Compound	System	Functional	Remark	ΔEB(Ru 3d) relative to the same atom in the defect-free system [eV]
amorphous SiO2 sandwiched between Ru(0001) electrodes with 1.1 additional O atoms/nm²	Ru atom (bonded to 11 Ru at 2.64 to 2.73 Å and 1 Al at 2.77 Å; bonded to the added Al; 2.0 Å into the electrode from the electrode's outer plane) at Al on Ru's site (in the electrode's outer plane) in a stack	LAK ΔSCF on r2SCAN geometries	atoms' shifts narrowly missed their lab check; one small model of the interface	-0.29